Relaxed structures from a DFT study of these cases:
- an O vacancy with added NH near the interface of Al2O3 on GaN(0001)
- an O vacancy near the interface of Al2O3 on GaN(0001)

They can include metastable forms and reference structures, such as a clean host or a free molecule. Learned potentials proposed many of the starting structures, and made any amorphous part.

A periodic cell (Al52Ga75H5N76O78, charge -2), relaxed in r2SCAN:
286
Lattice="11.4785 0 0 -0.4415 11.47 0 -0.3313 -0.3754 23.6772" pbc="T T T"
N 7.863 5.502 0.019
N 0.795 10.093 0.02
N 8.739 2.462 0.094
N 2.524 4.008 0.074
N 10.954 4.792 0.118
N 6.964 8.559 0.14
N 6.541 0.178 0.218
N 0.336 1.694 0.176
N 4.752 6.269 0.154
N 1.686 7.066 0.237
N 3.909 9.37 0.184
N 10.048 7.839 0.274
N 9.158 10.894 0.273
Ga 5.16 1.49 0.67
Ga 2.158 2.195 0.702
Ga 7.354 3.743 0.671
Ga 4.314 4.471 0.747
Ga 2.545 10.632 0.744
Ga 8.3 0.738 0.847
Ga 10.473 3.012 0.766
Ga 1.225 5.248 0.802
Ga 9.575 6.011 0.8
Ga 6.557 6.754 0.77
Ga 3.483 7.576 0.815
Ga 0.345 8.363 0.827
Ga 5.673 9.835 0.828
Ga 10.97 11.344 0.795
Ga 8.687 9.088 0.882
N 5.182 1.449 2.654
N 2.108 2.206 2.666
N 10.495 2.977 2.712
N 7.39 3.735 2.664
N 4.305 4.495 2.703
N 1.223 5.269 2.737
N 9.605 6.022 2.744
N 6.527 6.792 2.724
N 3.435 7.568 2.747
N 2.537 10.628 2.702
N 10.949 11.38 2.733
N 8.283 0.698 2.769
N 0.349 8.336 2.758
N 8.719 9.097 2.8
N 5.647 9.862 2.758
Ga 3.429 0.942 3.343
Ga 5.636 3.22 3.335
Ga 6.503 0.193 3.37
Ga 0.349 1.703 3.36
Ga 8.72 2.49 3.373
Ga 2.546 3.98 3.36
Ga 10.935 4.754 3.385
Ga 7.835 5.503 3.364
Ga 4.759 6.276 3.359
Ga 1.669 7.05 3.392
Ga 10.054 7.808 3.391
Ga 6.953 8.573 3.408
Ga 3.866 9.363 3.373
Ga 0.791 10.118 3.4
Ga 9.174 10.89 3.4
N 6.51 0.185 5.319
N 3.419 0.938 5.302
N 0.339 1.695 5.317
N 8.729 2.471 5.329
N 5.636 3.225 5.296
N 2.535 3.985 5.317
N 10.933 4.75 5.336
N 7.84 5.517 5.316
N 4.753 6.29 5.311
N 1.656 7.045 5.337
N 10.052 7.809 5.339
N 6.958 8.59 5.349
N 3.861 9.359 5.323
N 0.775 10.108 5.342
N 9.173 10.883 5.347
Ga 4.308 4.5 5.933
Ga 11.38 -0.082 5.992
Ga 8.278 0.684 5.974
Ga 5.179 1.45 5.957
Ga 2.097 2.203 5.975
Ga 10.498 2.965 5.981
Ga 7.396 3.739 5.963
Ga 1.216 5.261 5.983
Ga 9.603 6.024 5.97
Ga 6.522 6.798 5.957
Ga 3.424 7.569 5.951
Ga 0.335 8.323 5.985
Ga 8.736 9.094 5.98
Ga 5.627 9.875 5.966
Ga 2.536 10.632 5.973
N 8.273 0.671 7.933
N 5.163 1.454 7.909
N 2.085 2.201 7.941
N 10.5 2.954 7.944
N 7.396 3.741 7.92
N 4.304 4.513 7.882
N 9.594 6.021 7.925
N 6.528 6.819 7.905
N 3.411 7.577 7.899
N 0.329 8.315 7.939
N 8.749 9.093 7.934
N 5.622 9.892 7.918
N 2.519 10.632 7.924
N -0.093 -0.096 7.95
N 1.202 5.258 7.953
Ga 5.618 3.234 8.526
Ga 2.556 3.983 8.543
Ga 4.752 6.307 8.491
Ga 6.962 8.623 8.526
Ga 3.851 9.366 8.537
Ga 6.493 0.21 8.584
Ga 3.412 0.931 8.585
Ga 0.332 1.67 8.621
Ga 8.723 2.453 8.551
Ga 10.896 4.748 8.584
Ga 7.829 5.531 8.565
Ga 1.659 7.054 8.566
Ga 10.051 7.789 8.588
Ga 0.775 10.084 8.609
Ga 9.178 10.881 8.585
N 4.764 6.331 10.416
N 8.724 2.452 10.497
N 5.61 3.252 10.469
N 2.591 3.978 10.511
N 7.797 5.534 10.537
N 1.67 7.022 10.542
N 6.969 8.673 10.466
N 3.843 9.38 10.472
N 9.198 10.885 10.539
N 6.456 0.266 10.551
N 3.386 0.923 10.554
N 0.321 1.626 10.621
N 10.863 4.741 10.57
N 10.05 7.752 10.551
N 0.787 10.015 10.58
Ga 1.211 5.215 11.01
Ga 10.465 2.926 11.143
Ga 7.38 3.719 11.059
Ga 4.36 4.576 11.08
Ga 6.491 6.874 11.066
Ga 3.461 7.584 11.088
Ga 8.757 9.108 11.096
Ga 5.606 9.926 11.083
Ga 8.264 0.669 11.192
Ga 5.098 1.539 11.218
Ga 2.093 2.212 11.164
Ga 0.326 8.227 11.245
Ga 2.526 10.603 11.194
Ga 9.523 6.016 11.28
Ga -0.524 11.265 11.296
H 8.312 0.621 12.728
O 6.54 7.376 12.845
O 7.308 3.347 12.894
O 4.819 4.837 12.912
O 1.115 4.994 12.856
O 9.052 8.949 12.935
O 5.335 10.008 12.912
O 4.64 2.059 13.029
O 1.83 2.401 13.01
N 3.72 7.556 12.952
O 10.41 2.985 13.102
O -0.258 10.68 13.099
O 2.556 10.797 13.097
O 9.003 6.129 13.157
O 0.23 7.835 13.183
H 2.963 8.095 13.371
Al 8.106 7.66 13.656
Al 5.621 3.386 13.762
Al 0.557 3.523 13.782
Al 5.288 8.375 13.825
Al 8.748 2.902 13.884
Al 0.823 6.342 13.946
Al 3.995 6.017 13.989
Al 4.15 10.879 13.975
Al 10.557 9.177 14.068
Al 1.128 11.132 14.283
Al 2.996 2.381 14.375
O 8.661 1.342 14.771
O 2.378 6.175 14.838
O -0.303 5.246 14.861
Al 9.333 5.742 14.925
O 6.956 8.608 14.866
O 5.558 0.477 14.993
O 4.12 3.72 14.99
O 4.243 9.415 15.012
O 5.071 6.832 15.111
O 9.658 7.632 15.122
O 3.098 0.74 15.185
O 0.433 0.778 15.151
O 8.963 4.019 15.188
O 0.734 9.631 15.239
O 9.444 10.244 15.218
O 6.627 2.99 15.253
O 1.436 3.115 15.323
Al 10.161 0.498 15.359
Al 7.033 1.183 15.592
O 7.522 5.942 15.662
Al 7.963 9.632 15.941
Al 6.493 7.31 16.146
Al 7.46 4.224 16.305
Al 4.513 0.847 16.492
Al 0.677 1.978 16.59
Al 2.379 6.486 16.571
O 7.256 11.086 16.554
Al 4.346 3.994 16.731
Al -0.184 5.069 16.652
Al 4.061 9.153 16.7
O 10.364 1.429 16.83
O 2.569 8.215 16.873
Al 0.976 9.135 16.901
O 9.703 5.831 16.968
O 0.716 6.482 17.008
Al 9.627 7.62 17.032
O 7.971 8.273 17.092
O 6.158 1.434 17.209
O 3.836 2.383 17.26
O 5.927 4.539 17.39
O 5.332 8.062 17.371
O 10.769 8.923 17.439
O -0.004 3.541 17.484
O 3.232 5.224 17.451
O 3.982 10.765 17.463
O 8.515 3.811 17.776
Al 9.598 2.462 18.001
Al 7.165 0.366 18.074
O 1.537 1.39 18.09
O 1.566 9.876 18.477
O 8.516 1.195 18.733
Al 9.059 5.362 18.697
Al 3.301 2.326 18.946
O 9.705 7.24 19.002
Al 5.076 7.685 19.084
Al 10.271 9.308 19.128
Al 1.539 -0.006 19.205
Al 5.894 4.646 19.222
O 2.133 3.677 19.333
O 8.681 10.134 19.334
O 5.916 10.805 19.252
O -0.624 11.028 19.308
Al 0.317 3.481 19.378
O 10.722 4.971 19.41
Al 2.939 5.316 19.39
O 4.654 6.022 19.438
O 3.753 8.83 19.41
Al 4.1 10.671 19.364
O 10.583 2.2 19.491
O 1.701 6.65 19.484
O 3.405 0.619 19.592
Al 9.869 0.511 19.67
O 4.796 3.281 19.662
O 7.543 5.219 19.701
Al 1.955 8.457 19.65
Al -0.178 6.671 19.796
O 6.512 8.101 19.935
Al 7.121 9.694 19.864
O 0.13 8.507 20.066
O 1.587 -0.268 21.125
O 6.736 2.1 21.312
O 0.538 3.642 21.297
O 3.054 5.126 21.299
O 3.984 10.632 21.315
O 9.319 0.636 21.395
O 3.401 2.29 21.545
O 5.812 4.777 21.505
O 10.785 6.318 21.534
O 2.05 8.671 21.463
Al 5.237 2.941 21.557
O 8.971 3.862 21.563
O 7.248 9.767 21.629
Al 3.167 0.467 21.682
Al 7.61 5.139 21.655
O 8.027 6.929 21.713
O 4.83 7.652 21.725
O 10.027 9.271 21.707
Al 0.483 9.604 21.763
Al 8.346 2.141 21.89
Al 2.233 3.642 21.875
Al 10.611 4.525 21.926
Al 6.637 8.076 21.891
Al 4.483 5.901 21.976
Al 3.672 9.016 22.017
Al 9.636 7.531 22.129
Al 8.77 10.488 22.139
H -0.015 1.297 22.831
H 6.244 -0.228 22.875
H 1.352 6.714 22.894
N 3.094 0.513 23.64
N 5.261 2.871 23.625

A periodic cell (Al52Ga75H5N76O78, charge +2), relaxed in r2SCAN:
286
Lattice="11.4785 0 0 -0.4415 11.47 0 -0.3313 -0.3754 23.6772" pbc="T T T"
N 7.856 5.502 0.04
N 0.793 10.093 0.034
N 8.733 2.464 0.109
N 2.522 4.013 0.088
N 10.947 4.794 0.127
N 6.535 0.178 0.232
N 0.332 1.695 0.189
N 4.746 6.27 0.167
N 6.958 8.557 0.153
N 3.901 9.368 0.195
N 1.679 7.067 0.251
N 10.04 7.838 0.294
N 9.153 10.893 0.291
Ga 5.156 1.492 0.669
Ga 2.153 2.2 0.699
Ga 7.349 3.744 0.67
Ga 4.309 4.474 0.75
Ga 2.54 10.634 0.74
Ga 8.296 0.739 0.847
Ga 10.468 3.015 0.763
Ga 1.217 5.25 0.8
Ga 9.568 6.011 0.801
Ga 6.551 6.755 0.77
Ga 3.476 7.576 0.815
Ga 0.338 8.364 0.828
Ga 5.666 9.835 0.824
Ga 10.965 11.344 0.793
Ga 8.679 9.089 0.883
N 5.18 1.45 2.664
N 2.107 2.208 2.672
N 10.496 2.979 2.718
N 7.39 3.736 2.678
N 4.303 4.496 2.715
N 1.221 5.269 2.744
N 6.525 6.792 2.733
N 2.535 10.629 2.706
N 10.95 11.382 2.737
N 8.283 0.699 2.777
N 9.605 6.021 2.755
N 3.432 7.567 2.754
N 0.349 8.337 2.766
N 8.717 9.097 2.808
N 5.645 9.861 2.762
Ga 3.427 0.942 3.336
Ga 5.635 3.221 3.331
Ga 6.504 0.193 3.361
Ga 0.348 1.704 3.353
Ga 8.723 2.491 3.366
Ga 2.543 3.981 3.355
Ga 10.936 4.753 3.382
Ga 7.835 5.504 3.36
Ga 4.758 6.278 3.354
Ga 1.666 7.049 3.387
Ga 10.054 7.808 3.385
Ga 6.952 8.573 3.4
Ga 3.864 9.363 3.362
Ga 0.79 10.118 3.394
Ga 9.176 10.89 3.391
N 6.511 0.188 5.313
N 3.417 0.943 5.298
N 0.34 1.699 5.314
N 8.733 2.477 5.325
N 5.635 3.23 5.299
N 2.534 3.988 5.317
N 10.932 4.753 5.338
N 7.838 5.521 5.319
N 4.751 6.294 5.313
N 1.654 7.046 5.338
N 10.052 7.811 5.337
N 6.959 8.588 5.345
N 3.858 9.362 5.316
N 0.775 10.112 5.34
N 9.179 10.884 5.341
Ga 5.177 1.452 5.943
Ga 4.303 4.507 5.925
Ga 3.42 7.575 5.938
Ga 5.626 9.874 5.943
Ga 11.382 -0.076 5.986
Ga 8.283 0.687 5.952
Ga 2.094 2.207 5.966
Ga 10.501 2.967 5.976
Ga 7.398 3.741 5.952
Ga 1.214 5.263 5.978
Ga 9.602 6.029 5.963
Ga 6.518 6.802 5.951
Ga 0.332 8.329 5.975
Ga 8.736 9.098 5.97
Ga 2.533 10.637 5.963
N -0.081 -0.089 7.944
N 8.292 0.671 7.904
N 5.17 1.451 7.894
N 2.088 2.205 7.93
N 10.513 2.953 7.94
N 7.407 3.739 7.905
N 4.308 4.516 7.883
N 1.207 5.258 7.949
N 9.596 6.023 7.915
N 6.53 6.816 7.908
N 3.415 7.579 7.89
N 0.331 8.319 7.928
N 8.754 9.094 7.923
N 5.626 9.879 7.888
N 2.522 10.636 7.913
Ga 6.516 0.193 8.528
Ga 8.734 2.449 8.537
Ga 5.631 3.233 8.5
Ga 2.559 3.979 8.539
Ga 4.75 6.314 8.481
Ga 1.658 7.057 8.546
Ga 6.969 8.625 8.517
Ga 3.858 9.374 8.519
Ga 3.412 0.937 8.569
Ga 0.345 1.671 8.627
Ga 10.896 4.749 8.573
Ga 7.836 5.525 8.559
Ga 10.055 7.79 8.579
Ga 0.78 10.086 8.599
Ga 9.191 10.882 8.572
N 5.625 3.248 10.439
N 4.777 6.325 10.429
N 6.502 0.231 10.469
N 3.395 0.945 10.534
N 8.736 2.449 10.475
N 2.592 3.982 10.504
N 10.866 4.745 10.548
N 7.801 5.529 10.522
N 1.663 7.035 10.516
N 10.053 7.754 10.535
N 6.972 8.675 10.453
N 3.843 9.394 10.451
N 9.216 10.887 10.519
N 0.348 1.64 10.632
N 0.788 10.023 10.566
Ga 1.213 5.226 10.993
Ga 5.171 1.492 11.082
Ga 10.47 2.93 11.133
Ga 7.393 3.715 11.055
Ga 4.364 4.556 11.067
Ga 6.516 6.88 11.068
Ga 3.425 7.619 11.072
Ga 8.761 9.117 11.089
Ga 5.609 9.929 11.08
Ga 8.28 0.665 11.172
Ga 2.113 2.227 11.218
Ga 0.32 8.244 11.236
Ga 2.522 10.62 11.175
Ga 9.528 6.021 11.273
Ga -0.518 11.277 11.293
H 8.3 0.598 12.706
O 1.099 5.047 12.823
O 6.586 7.407 12.834
N 3.92 7.455 12.843
O 7.321 3.315 12.871
O 4.807 4.667 12.903
O 9.063 8.968 12.917
O 5.286 10.099 12.909
O 4.967 1.657 12.97
O 1.869 2.497 13.076
O 10.4 2.996 13.07
O 9.022 6.129 13.123
O -0.254 10.721 13.095
O 2.556 10.886 13.054
O 0.234 7.871 13.155
Al 4.639 -0.078 13.725
Al 5.642 3.215 13.739
Al 8.153 7.673 13.681
Al 0.484 3.627 13.786
Al 5.327 8.436 13.774
Al 8.745 2.872 13.879
Al 0.843 6.389 13.931
Al 4.081 5.97 13.951
Al 10.56 9.205 14.049
Al 1.141 11.157 14.273
Al 2.763 2.468 14.63
H 3.197 9.04 14.661
O 8.682 1.31 14.754
O -0.296 5.231 14.803
O 2.442 6.222 14.752
Al 9.331 5.725 14.907
O 6.915 8.666 14.865
O 4.114 3.613 14.98
O 4.054 9.375 14.975
O 5.621 0.341 15.113
O 3.152 0.795 15.133
O 5.086 6.837 15.096
O 9.633 7.627 15.08
O 0.459 0.785 15.199
O 6.643 2.933 15.238
O 8.97 4.001 15.168
O 0.794 9.637 15.214
O 9.462 10.232 15.217
Al 10.172 0.487 15.382
O 1.297 3.187 15.397
Al 7.081 1.146 15.645
O 7.53 5.938 15.618
Al 7.971 9.646 15.96
Al 6.504 7.31 16.132
Al 7.468 4.212 16.284
Al 4.554 0.837 16.524
Al 2.418 6.476 16.516
Al -0.166 5.038 16.616
O 7.327 11.108 16.622
Al 0.599 1.972 16.676
Al 4.37 3.968 16.727
O 2.572 8.208 16.848
Al 4.052 9.156 16.778
O 10.326 1.416 16.861
O 9.727 5.817 16.933
O 0.743 6.465 16.883
Al 0.977 9.131 16.893
Al 9.63 7.601 17.02
O 7.972 8.25 17.062
O 6.178 1.444 17.247
O 3.824 2.366 17.253
O 5.94 4.531 17.36
O 3.241 5.203 17.403
O 5.342 8.073 17.359
O 10.77 8.912 17.41
O -0.055 3.54 17.527
O 3.983 10.767 17.481
O 8.51 3.818 17.765
Al 9.589 2.474 18.046
Al 7.181 0.387 18.134
O 1.538 1.391 18.107
O 1.562 9.866 18.467
Al 9.057 5.362 18.689
O 8.512 1.225 18.807
Al 3.285 2.323 18.947
O 9.703 7.228 18.973
Al 5.082 7.679 19.084
Al 10.273 9.315 19.102
Al 1.54 -0.016 19.214
Al 5.894 4.64 19.198
O 2.125 3.683 19.332
O 8.684 10.13 19.348
O 5.915 10.802 19.275
O -0.623 11.027 19.298
Al 0.308 3.493 19.415
Al 2.93 5.319 19.378
O 4.649 6.014 19.411
O 1.677 6.647 19.446
O 3.75 8.826 19.389
Al 4.106 10.672 19.399
O 10.598 2.195 19.523
O 10.698 4.97 19.451
O 3.4 0.616 19.607
Al 1.943 8.45 19.646
Al 9.881 0.513 19.7
O 4.794 3.279 19.652
O 7.536 5.214 19.698
Al -0.197 6.674 19.812
O 6.511 8.096 19.942
Al 7.124 9.689 19.878
O 0.113 8.51 20.065
O 1.58 -0.274 21.137
O 6.722 2.087 21.34
O 0.539 3.65 21.32
O 3.045 5.139 21.299
O 3.974 10.624 21.332
O 9.329 0.633 21.427
Al 5.23 2.944 21.544
O 5.802 4.775 21.521
O 2.04 8.656 21.463
O 3.401 2.297 21.559
O 8.959 3.862 21.58
Al 7.601 5.135 21.642
O 10.782 6.331 21.555
O 7.246 9.759 21.645
Al 3.16 0.469 21.681
O 8.021 6.922 21.729
O 4.825 7.649 21.733
O 10.029 9.268 21.741
Al 0.473 9.597 21.761
Al 8.34 2.136 21.893
Al 2.235 3.653 21.878
Al 10.601 4.533 21.921
Al 6.632 8.071 21.892
Al 4.476 5.9 21.98
Al 3.659 9.006 22.022
Al 9.627 7.533 22.143
Al 8.767 10.482 22.15
H -0.022 1.298 22.844
H 6.239 -0.224 22.887
H 1.343 6.717 22.907
N 3.089 0.517 23.654
N 5.256 2.872 23.651

A periodic cell (Al52Ga75H5N76O78, charge +3, net moment 1 μB), relaxed in r2SCAN:
286
Lattice="11.4785 0 0 -0.4415 11.47 0 -0.3313 -0.3754 23.6772" pbc="T T T"
N 7.855 5.501 0.046
N 0.791 10.091 0.043
N 8.73 2.465 0.116
N 2.519 4.006 0.058
N 10.944 4.789 0.127
N 6.531 0.176 0.232
N 0.327 1.691 0.189
N 4.748 6.266 0.171
N 1.679 7.063 0.249
N 6.959 8.559 0.158
N 3.899 9.365 0.186
N 10.037 7.838 0.297
N 9.149 10.901 0.286
Ga 5.148 1.487 0.662
Ga 2.151 2.2 0.684
Ga 7.342 3.745 0.67
Ga 4.3 4.469 0.733
Ga 2.538 10.629 0.736
Ga 8.29 0.738 0.845
Ga 10.466 3.013 0.763
Ga 1.221 5.242 0.784
Ga 9.568 6.012 0.798
Ga 6.549 6.756 0.769
Ga 3.475 7.575 0.808
Ga 0.336 8.36 0.825
Ga 5.66 9.832 0.818
Ga 10.961 11.341 0.793
Ga 8.678 9.095 0.879
N 5.18 1.436 2.663
N 2.107 2.197 2.665
N 10.496 2.968 2.721
N 7.391 3.726 2.679
N 4.302 4.484 2.705
N 1.225 5.257 2.735
N 6.528 6.784 2.734
N 2.537 10.616 2.708
N 10.95 11.371 2.742
N 8.281 0.69 2.778
N 9.608 6.013 2.754
N 3.433 7.557 2.752
N 0.35 8.324 2.767
N 8.719 9.09 2.809
N 5.645 9.851 2.76
Ga 3.429 0.928 3.335
Ga 5.638 3.206 3.327
Ga 4.762 6.262 3.35
Ga 6.505 0.178 3.366
Ga 0.352 1.692 3.354
Ga 8.724 2.478 3.371
Ga 2.547 3.965 3.351
Ga 10.94 4.742 3.379
Ga 7.84 5.492 3.361
Ga 1.67 7.034 3.386
Ga 10.056 7.798 3.387
Ga 6.955 8.563 3.404
Ga 3.869 9.349 3.366
Ga 0.793 10.104 3.396
Ga 9.176 10.88 3.396
N 6.511 0.171 5.316
N 3.418 0.926 5.297
N 0.341 1.684 5.315
N 8.731 2.458 5.329
N 5.638 3.212 5.291
N 2.536 3.969 5.312
N 10.933 4.738 5.334
N 7.842 5.506 5.314
N 4.756 6.277 5.305
N 1.655 7.03 5.337
N 10.053 7.798 5.341
N 6.959 8.579 5.348
N 3.863 9.347 5.318
N 0.776 10.095 5.342
N 9.174 10.872 5.346
Ga 5.177 1.438 5.949
Ga 4.307 4.49 5.925
Ga 3.425 7.558 5.94
Ga 11.378 -0.092 5.987
Ga 8.275 0.672 5.971
Ga 2.096 2.19 5.973
Ga 10.498 2.955 5.978
Ga 7.396 3.73 5.958
Ga 1.214 5.245 5.976
Ga 9.602 6.015 5.969
Ga 6.523 6.789 5.954
Ga 0.333 8.312 5.984
Ga 8.733 9.085 5.981
Ga 5.626 9.864 5.968
Ga 2.537 10.62 5.967
N -0.088 -0.114 7.938
N 8.28 0.648 7.924
N 5.172 1.429 7.893
N 2.094 2.177 7.934
N 10.51 2.935 7.935
N 7.408 3.722 7.907
N 4.315 4.493 7.868
N 1.21 5.229 7.94
N 9.601 6.003 7.921
N 6.54 6.8 7.896
N 3.424 7.555 7.882
N 0.337 8.296 7.94
N 8.754 9.073 7.931
N 5.627 9.868 7.914
N 2.529 10.611 7.912
Ga 8.733 2.428 8.547
Ga 5.632 3.206 8.514
Ga 2.574 3.958 8.536
Ga 4.768 6.286 8.486
Ga 1.678 7.02 8.537
Ga 6.971 8.598 8.539
Ga 3.86 9.34 8.54
Ga 6.503 0.184 8.587
Ga 3.428 0.905 8.581
Ga 0.338 1.646 8.618
Ga 10.901 4.726 8.582
Ga 7.838 5.509 8.571
Ga 10.053 7.768 8.585
Ga 0.786 10.076 8.592
Ga 9.186 10.86 8.59
N 5.625 3.219 10.439
N 4.779 6.311 10.402
N 6.465 0.238 10.541
N 3.401 0.894 10.535
N 8.736 2.423 10.479
N 2.608 3.953 10.494
N 7.808 5.512 10.533
N 1.682 6.984 10.505
N 6.978 8.649 10.47
N 3.839 9.349 10.467
N 9.207 10.863 10.533
N 0.329 1.605 10.601
N 10.87 4.72 10.556
N 10.059 7.735 10.558
N 0.796 10.018 10.561
Ga 7.389 3.692 11.049
Ga 1.221 5.179 11.002
Ga 2.108 2.181 11.146
Ga 10.468 2.901 11.138
Ga 4.385 4.55 11.065
Ga 6.498 6.849 11.099
Ga 3.454 7.559 11.093
Ga 0.352 8.226 11.099
Ga 8.755 9.099 11.123
Ga 5.606 9.9 11.1
Ga 8.267 0.651 11.205
Ga 5.109 1.515 11.212
Ga 2.54 10.585 11.208
Ga 9.527 5.991 11.291
Ga -0.529 11.254 11.311
H 8.345 0.571 12.736
O 1.117 4.912 12.836
O 7.34 3.283 12.861
O 4.939 4.781 12.851
N 3.888 7.371 12.898
O 6.581 7.359 12.863
O 5.305 9.991 12.905
O 4.647 2.03 13.01
O 1.844 2.32 12.976
O 9.064 8.956 12.954
O 10.419 2.94 13.08
O 9.094 6.15 13.149
O -0.281 10.675 13.113
O 2.523 10.737 13.092
O 0.549 7.785 13.154
H 1.101 8.467 13.601
Al 5.669 3.339 13.73
Al 8.13 7.65 13.714
Al 0.573 3.423 13.752
Al 8.76 2.892 13.891
Al 5.287 8.357 13.853
Al 4.107 5.866 14.027
Al 0.937 6.2 13.989
Al 4.127 10.874 13.992
Al 10.395 9.334 14.199
Al 1.12 11.13 14.324
Al 3.017 2.36 14.35
O 8.648 1.35 14.786
O 2.479 6.134 14.812
O 4.121 3.792 14.93
O -0.258 5.244 14.887
Al 9.389 5.746 14.941
O 6.939 8.624 14.877
O 5.555 0.482 14.997
O 4.244 9.4 15.002
O 3.11 0.695 15.138
O 9.651 7.695 15.101
O 0.43 0.739 15.234
O 6.626 3.005 15.236
O 8.962 4.04 15.156
O 5.093 6.788 15.151
O 0.667 9.523 15.171
O 1.481 3.07 15.262
O 9.363 10.332 15.293
Al 10.145 0.579 15.441
Al 7.02 1.198 15.611
O 7.574 5.99 15.635
Al 7.884 9.668 15.988
Al 6.497 7.313 16.173
Al 7.458 4.263 16.266
Al 4.516 0.857 16.497
Al 2.49 6.545 16.527
Al 0.71 2.066 16.622
O 7.205 11.121 16.601
Al 4.332 4.018 16.702
Al -0.091 5.211 16.688
Al 4.104 9.2 16.707
O 10.369 1.643 16.811
O 0.757 6.748 16.806
O 2.652 8.248 16.844
O 9.758 5.871 16.949
Al 0.935 8.904 16.863
Al 9.579 7.648 17.055
O 7.935 8.291 17.109
O 6.139 1.49 17.218
O 3.808 2.405 17.205
O 5.915 4.584 17.344
O 3.19 5.225 17.444
O 5.342 8.087 17.387
O 10.709 8.953 17.422
O 0.238 3.702 17.486
O 4 10.795 17.482
O 8.498 3.876 17.754
Al 9.486 2.486 18.042
Al 7.105 0.405 18.112
O 1.564 1.428 18.108
O 1.519 9.816 18.435
Al 9.051 5.397 18.704
O 8.488 1.199 18.758
Al 3.269 2.318 18.905
O 9.671 7.229 19.001
Al 5.069 7.699 19.094
Al 10.287 9.377 19.104
Al 1.554 -0.03 19.16
Al 5.88 4.654 19.177
O 5.907 10.822 19.29
O -0.621 11.086 19.272
Al 0.328 3.515 19.362
O 2.16 3.676 19.42
O 10.704 4.99 19.423
Al 2.92 5.338 19.394
O 4.64 6.028 19.431
O 1.644 6.655 19.432
O 3.739 8.837 19.447
O 8.696 10.16 19.393
Al 4.101 10.673 19.391
O 10.558 2.259 19.453
O 3.395 0.612 19.594
O 4.808 3.272 19.635
Al 1.928 8.463 19.646
Al 9.877 0.549 19.687
O 7.52 5.221 19.703
Al -0.222 6.695 19.833
Al 7.122 9.71 19.881
O 6.503 8.118 19.955
O 0.088 8.527 20.08
O 1.58 -0.287 21.122
O 6.721 2.078 21.344
O 0.515 3.638 21.305
O 3.027 5.17 21.313
O 3.972 10.635 21.342
O 9.34 0.664 21.419
Al 5.226 2.939 21.51
O 5.794 4.766 21.536
O 2.024 8.642 21.473
O 3.418 2.291 21.567
O 8.947 3.867 21.58
Al 7.588 5.14 21.631
O 10.766 6.327 21.564
Al 3.155 0.468 21.663
O 8.01 6.926 21.738
O 7.24 9.777 21.655
Al 2.229 3.647 21.816
O 4.828 7.65 21.75
O 10.027 9.278 21.765
Al 0.47 9.598 21.762
Al 8.336 2.147 21.897
Al 10.594 4.526 21.914
Al 6.628 8.084 21.885
Al 4.476 5.904 21.976
Al 3.652 9.007 21.997
Al 9.616 7.541 22.142
Al 8.767 10.5 22.135
H -0.03 1.295 22.845
H 6.234 -0.228 22.887
H 1.349 6.716 22.905
N 3.083 0.512 23.653
N 5.259 2.864 23.656
